Computed values

N on O's site in amorphous In-Zn oxide (In:Zn = 1:3) (at an O site originally bonded to Zn at 1.95 Å, Zn at 1.98 Å, Zn at 2.01 Å, In at 2.22 Å) was studied in r2SCAN (remark: a learned potential made the glass; not checked against measurements, and a related check on crystals missed; a single hole may be bound too weakly; one site in one model), where its transition level below conduction band (0/-1) equals 0.71 eV and its transition level above valence band (0/-1) equals 0.16 eV.